Simulation summary

When gaseous BMe3(OMe2)⁺ (doublet, cation of: (dimethyl ether)trimethylboron) is calculated with ωB97X-D3(BJ), the highest Hirshfeld spin population on one methyl ligand is 0.71 and the Hirshfeld spin population on the dimethyl ether ligand is 0.04.